DFT results

Within Boltzmann transport at a constant relaxation time (r2SCAN's bands fitted to HSE06's, with spin-orbit coupling), orthorhombic In₂Te₂S (#44) (temperature: 600, bands: hse06, doping: 19) is found to have a thermopower at n = 10¹⁹ cm⁻³ and T = 600 K within the constant scattering time approximation of -204 μV/K, a transport effective mass at an electron density of 10¹⁹ cm⁻³ and 600 K of 0.21 mₑ, a N_v*K* (n-type, 10¹⁹ cm⁻³, 600 K) of 1.2, a peak thermoelectric power factor (PF) for electrons at 600 K with a constant relaxation time of 10 fs of 34.9 μW/(cm K²), an n-type PF_max (best axis, 600 K, τ = 10 fs) of 62.9 μW/(cm K²) and a best-to-worst-axis S²σ ratio at 600 K, at the electron concentration that maximises the best-axis S²σ of 3.4.
orthorhombic thorium selenide Th₂Se₅ (#60) (temperature: 600, bands: hse06, doping: 19) was studied in Boltzmann transport at a constant relaxation time (r2SCAN's bands fitted to HSE06's, with spin-orbit coupling), where its thermopower at n = 10¹⁹ cm⁻³ and T = 600 K within the constant scattering time approximation equals -468 μV/K, its transport effective mass at an electron density of 10¹⁹ cm⁻³ and 600 K equals 0.22 mₑ, its N_v*K* (n-type, 10¹⁹ cm⁻³, 600 K) equals 26.1, its peak thermoelectric power factor (PF) for electrons at 600 K with a constant relaxation time of 10 fs equals 131.9 μW/(cm K²), its n-type PF_max (best axis, 600 K, τ = 10 fs) equals 201.0 μW/(cm K²) and its best-to-worst-axis S²σ ratio at 600 K, at the electron concentration that maximises the best-axis S²σ equals 366.9.
Within Boltzmann transport at a constant relaxation time (r2SCAN's bands fitted to HSE06's, with spin-orbit coupling), monoclinic SrCa(O₂)₂ (#5) (temperature: 600, bands: hse06, doping: 19) is found to have a thermopower at n = 10¹⁹ cm⁻³ and T = 600 K within the constant scattering time approximation of -499 μV/K, a transport effective mass at an electron density of 10¹⁹ cm⁻³ and 600 K of 1.32 mₑ, a N_v*K* (n-type, 10¹⁹ cm⁻³, 600 K) of 2.5, a peak thermoelectric power factor (PF) for electrons at 600 K with a constant relaxation time of 10 fs of 31.4 μW/(cm K²), an n-type PF_max (best axis, 600 K, τ = 10 fs) of 73.0 μW/(cm K²) and a best-to-worst-axis S²σ ratio at 600 K, at the electron concentration that maximises the best-axis S²σ of 8.3.
Within Boltzmann transport at a constant relaxation time (r2SCAN's bands fitted to HSE06's, with spin-orbit coupling), trigonal rubidium copper selenide RbCu₃Se₂ (#164) (temperature: 600, bands: hse06, doping: 19) is found to have a thermopower at n = 10¹⁹ cm⁻³ and T = 600 K within the constant scattering time approximation of -367 μV/K, a transport effective mass at an electron density of 10¹⁹ cm⁻³ and 600 K of 0.57 mₑ, a N_v*K* (n-type, 10¹⁹ cm⁻³, 600 K) of 1.9, a peak thermoelectric power factor (PF) for electrons at 600 K with a constant relaxation time of 10 fs of 42.5 μW/(cm K²), an n-type PF_max (best axis, 600 K, τ = 10 fs) of 51.6 μW/(cm K²) and a best-to-worst-axis S²σ ratio at 600 K, at the electron concentration that maximises the best-axis S²σ of 2.1.
Within Boltzmann transport at a constant relaxation time (r2SCAN's bands fitted to HSE06's, with spin-orbit coupling), ZnAs (Pbca) (temperature: 600, bands: hse06, doping: 19) is found to have a thermopower at n = 10¹⁹ cm⁻³ and T = 600 K within the constant scattering time approximation of -357 μV/K, a transport effective mass at an electron density of 10¹⁹ cm⁻³ and 600 K of 0.23 mₑ, a N_v*K* (n-type, 10¹⁹ cm⁻³, 600 K) of 6.4, a peak thermoelectric power factor (PF) for electrons at 600 K with a constant relaxation time of 10 fs of 36.6 μW/(cm K²), an n-type PF_max (best axis, 600 K, τ = 10 fs) of 42.7 μW/(cm K²) and a best-to-worst-axis S²σ ratio at 600 K, at the electron concentration that maximises the best-axis S²σ of 1.7.
Within Boltzmann transport at a constant relaxation time (r2SCAN's bands fitted to HSE06's, with spin-orbit coupling), TlBiSe2 (R-3m) (temperature: 600, bands: hse06, doping: 19) is found to have a thermopower at n = 10¹⁹ cm⁻³ and T = 600 K within the constant scattering time approximation of -164 μV/K, a transport effective mass at an electron density of 10¹⁹ cm⁻³ and 600 K of 0.17 mₑ, a N_v*K* (n-type, 10¹⁹ cm⁻³, 600 K) of 1.1, a peak thermoelectric power factor (PF) for electrons at 600 K with a constant relaxation time of 10 fs of 16.0 μW/(cm K²), an n-type PF_max (best axis, 600 K, τ = 10 fs) of 16.9 μW/(cm K²) and a best-to-worst-axis S²σ ratio at 600 K, at the electron concentration that maximises the best-axis S²σ of 1.2.
tetragonal Ga₄SnSb₂Se (#121) (temperature: 600, bands: hse06, doping: 19) was studied in Boltzmann transport at a constant relaxation time (r2SCAN's bands fitted to HSE06's, with spin-orbit coupling), where its thermopower at n = 10¹⁹ cm⁻³ and T = 600 K within the constant scattering time approximation equals -215 μV/K, its transport effective mass at an electron density of 10¹⁹ cm⁻³ and 600 K equals 0.14 mₑ, its N_v*K* (n-type, 10¹⁹ cm⁻³, 600 K) equals 2.5, its peak thermoelectric power factor (PF) for electrons at 600 K with a constant relaxation time of 10 fs equals 13.1 μW/(cm K²), its n-type PF_max (best axis, 600 K, τ = 10 fs) equals 13.6 μW/(cm K²) and its best-to-worst-axis S²σ ratio at 600 K, at the electron concentration that maximises the best-axis S²σ equals 1.1.
rhombohedral BiSb₃Te₆ (#160) (temperature: 600, bands: hse06, doping: 19) was studied in Boltzmann transport at a constant relaxation time (r2SCAN's bands fitted to HSE06's, with spin-orbit coupling), where its thermopower at n = 10¹⁹ cm⁻³ and T = 600 K within the constant scattering time approximation equals 20 μV/K, its transport effective mass at an electron density of 10¹⁹ cm⁻³ and 600 K equals 0.21 mₑ, its N_v*K* (n-type, 10¹⁹ cm⁻³, 600 K) equals 2.7, its peak thermoelectric power factor (PF) for electrons at 600 K with a constant relaxation time of 10 fs equals 11.7 μW/(cm K²), its n-type PF_max (best axis, 600 K, τ = 10 fs) equals 39.4 μW/(cm K²) and its best-to-worst-axis S²σ ratio at 600 K, at the electron concentration that maximises the best-axis S²σ equals 1.7.
rhombohedral Bi₂Te₂Se (#166) (temperature: 600, bands: hse06, doping: 19) was studied in Boltzmann transport at a constant relaxation time (r2SCAN's bands fitted to HSE06's, with spin-orbit coupling), where its thermopower at n = 10¹⁹ cm⁻³ and T = 600 K within the constant scattering time approximation equals -307 μV/K, its transport effective mass at an electron density of 10¹⁹ cm⁻³ and 600 K equals 0.22 mₑ, its N_v*K* (n-type, 10¹⁹ cm⁻³, 600 K) equals 5.7, its peak thermoelectric power factor (PF) for electrons at 600 K with a constant relaxation time of 10 fs equals 29.1 μW/(cm K²), its n-type PF_max (best axis, 600 K, τ = 10 fs) equals 38.4 μW/(cm K²) and its best-to-worst-axis S²σ ratio at 600 K, at the electron concentration that maximises the best-axis S²σ equals 3.8.
Th3PN3 (R3m) (temperature: 600, bands: hse06, doping: 19) was studied in Boltzmann transport at a constant relaxation time (r2SCAN's bands fitted to HSE06's, with spin-orbit coupling), where its thermopower at n = 10¹⁹ cm⁻³ and T = 600 K within the constant scattering time approximation equals -474 μV/K, its transport effective mass at an electron density of 10¹⁹ cm⁻³ and 600 K equals 1.03 mₑ, its N_v*K* (n-type, 10¹⁹ cm⁻³, 600 K) equals 2.7, its peak thermoelectric power factor (PF) for electrons at 600 K with a constant relaxation time of 10 fs equals 34.5 μW/(cm K²), its n-type PF_max (best axis, 600 K, τ = 10 fs) equals 44.2 μW/(cm K²) and its best-to-worst-axis S²σ ratio at 600 K, at the electron concentration that maximises the best-axis S²σ equals 2.9.
orthorhombic dipotassium tritelluride (K₂Te₃) (#62) (temperature: 600, bands: hse06, doping: 19) was studied in Boltzmann transport at a constant relaxation time (r2SCAN's bands fitted to HSE06's, with spin-orbit coupling), where its thermopower at n = 10¹⁹ cm⁻³ and T = 600 K within the constant scattering time approximation equals -417 μV/K, its transport effective mass at an electron density of 10¹⁹ cm⁻³ and 600 K equals 0.35 mₑ, its N_v*K* (n-type, 10¹⁹ cm⁻³, 600 K) equals 6.8, its peak thermoelectric power factor (PF) for electrons at 600 K with a constant relaxation time of 10 fs equals 42.8 μW/(cm K²), its n-type PF_max (best axis, 600 K, τ = 10 fs) equals 105.0 μW/(cm K²) and its best-to-worst-axis S²σ ratio at 600 K, at the electron concentration that maximises the best-axis S²σ equals 405.4.
orthorhombic potassium nickel selenide K₂Ni₃Se₄ (#70) (temperature: 600, bands: hse06, doping: 19) was studied in Boltzmann transport at a constant relaxation time (r2SCAN's bands fitted to HSE06's, with spin-orbit coupling), where its thermopower at n = 10¹⁹ cm⁻³ and T = 600 K within the constant scattering time approximation equals -511 μV/K, its transport effective mass at an electron density of 10¹⁹ cm⁻³ and 600 K equals 1.15 mₑ, its N_v*K* (n-type, 10¹⁹ cm⁻³, 600 K) equals 3.5, its peak thermoelectric power factor (PF) for electrons at 600 K with a constant relaxation time of 10 fs equals 37.0 μW/(cm K²), its n-type PF_max (best axis, 600 K, τ = 10 fs) equals 40.2 μW/(cm K²) and its best-to-worst-axis S²σ ratio at 600 K, at the electron concentration that maximises the best-axis S²σ equals 1.2.
CdAlSbTe (R3m) (temperature: 600, bands: hse06, doping: 19) was studied in Boltzmann transport at a constant relaxation time (r2SCAN's bands fitted to HSE06's, with spin-orbit coupling), where its thermopower at n = 10¹⁹ cm⁻³ and T = 600 K within the constant scattering time approximation equals -188 μV/K, its transport effective mass at an electron density of 10¹⁹ cm⁻³ and 600 K equals 0.15 mₑ, its N_v*K* (n-type, 10¹⁹ cm⁻³, 600 K) equals 1.5, its peak thermoelectric power factor (PF) for electrons at 600 K with a constant relaxation time of 10 fs equals 39.4 μW/(cm K²), its n-type PF_max (best axis, 600 K, τ = 10 fs) equals 51.4 μW/(cm K²) and its best-to-worst-axis S²σ ratio at 600 K, at the electron concentration that maximises the best-axis S²σ equals 3.1.
monoclinic Cu₂ZnSiTe₂Se₂ (#5) (temperature: 600, bands: hse06, doping: 19) was studied in Boltzmann transport at a constant relaxation time (r2SCAN's bands fitted to HSE06's, with spin-orbit coupling), where its thermopower at n = 10¹⁹ cm⁻³ and T = 600 K within the constant scattering time approximation equals -272 μV/K, its transport effective mass at an electron density of 10¹⁹ cm⁻³ and 600 K equals 0.23 mₑ, its N_v*K* (n-type, 10¹⁹ cm⁻³, 600 K) equals 2.3, its peak thermoelectric power factor (PF) for electrons at 600 K with a constant relaxation time of 10 fs equals 15.8 μW/(cm K²), its n-type PF_max (best axis, 600 K, τ = 10 fs) equals 17.8 μW/(cm K²) and its best-to-worst-axis S²σ ratio at 600 K, at the electron concentration that maximises the best-axis S²σ equals 1.5.
Cu2CdGeTe2S2 (Pmn21) (temperature: 600, bands: hse06, doping: 19) was studied in Boltzmann transport at a constant relaxation time (r2SCAN's bands fitted to HSE06's, with spin-orbit coupling), where its thermopower at n = 10¹⁹ cm⁻³ and T = 600 K within the constant scattering time approximation equals -412 μV/K, its transport effective mass at an electron density of 10¹⁹ cm⁻³ and 600 K equals 0.58 mₑ, its N_v*K* (n-type, 10¹⁹ cm⁻³, 600 K) equals 3.1, its peak thermoelectric power factor (PF) for electrons at 600 K with a constant relaxation time of 10 fs equals 33.8 μW/(cm K²), its n-type PF_max (best axis, 600 K, τ = 10 fs) equals 49.9 μW/(cm K²) and its best-to-worst-axis S²σ ratio at 600 K, at the electron concentration that maximises the best-axis S²σ equals 2.9.
monoclinic Al₂Te₂Se (#9) (temperature: 600, bands: hse06, doping: 19) was studied in Boltzmann transport at a constant relaxation time (r2SCAN's bands fitted to HSE06's, with spin-orbit coupling), where its thermopower at n = 10¹⁹ cm⁻³ and T = 600 K within the constant scattering time approximation equals -505 μV/K, its transport effective mass at an electron density of 10¹⁹ cm⁻³ and 600 K equals 0.59 mₑ, its N_v*K* (n-type, 10¹⁹ cm⁻³, 600 K) equals 8.8, its peak thermoelectric power factor (PF) for electrons at 600 K with a constant relaxation time of 10 fs equals 70.1 μW/(cm K²), its n-type PF_max (best axis, 600 K, τ = 10 fs) equals 99.1 μW/(cm K²) and its best-to-worst-axis S²σ ratio at 600 K, at the electron concentration that maximises the best-axis S²σ equals 3.4.
orthorhombic rubidium antimonide RbSb (#19) (temperature: 600, bands: hse06, doping: 19) was studied in Boltzmann transport at a constant relaxation time (r2SCAN's bands fitted to HSE06's, with spin-orbit coupling), where its thermopower at n = 10¹⁹ cm⁻³ and T = 600 K within the constant scattering time approximation equals -314 μV/K, its transport effective mass at an electron density of 10¹⁹ cm⁻³ and 600 K equals 0.53 mₑ, its N_v*K* (n-type, 10¹⁹ cm⁻³, 600 K) equals 1.1, its peak thermoelectric power factor (PF) for electrons at 600 K with a constant relaxation time of 10 fs equals 9.7 μW/(cm K²), its n-type PF_max (best axis, 600 K, τ = 10 fs) equals 23.9 μW/(cm K²) and its best-to-worst-axis S²σ ratio at 600 K, at the electron concentration that maximises the best-axis S²σ equals 21.5.